First-principles data

Formula  Symmetry  Theory  Result
Y2NiZn2  C2/m, No. 12  r2SCAN  Y 4d orbital occupancy per atom 2.4; Y 4d-band center vs. E_F (occupied states) -1.90 eV; Ni 3d orbital occupancy per atom 8.9; Ni 3d-band center vs. E_F (occupied states) -1.97 eV; Zn 3d orbital occupancy per atom 9.9; Zn 3d-band center vs. E_F (occupied states) -7.32 eV
TaNbW  Cmcm, No. 63  r2SCAN  Ta 5d orbital occupancy per atom 4.0; Ta 5d-band center vs. E_F (occupied states) -1.89 eV; Nb 4d orbital occupancy per atom 4.3; Nb 4d-band center vs. E_F (occupied states) -1.93 eV; W 5d orbital occupancy per atom 5.0; W 5d-band center vs. E_F (occupied states) -1.99 eV